Simulation summary

crystal & case & method & mean Born dynamical charge of V [e] & mean Born dynamical charge of Hf [e] & mean Born dynamical charge of O [e] & mean Born dynamical charge of N [e] \\
\hline
polar orthorhombic (Pca21) HfO2 with V on 12.5% of the cation sites and N on 6.25% of the anion sites & stress-free, one quasi-random Hf28V4O60N4 cell & r²SCAN+rVV10 & 4.64 & 5.32 & -2.63 & -2.34 \\